r²SCAN+D3(BJ) run on C₁₆H₂₂O₈ [P1̄, triclinic] finished: hole effective mass (harmonic mean over directions) = 2.882 m0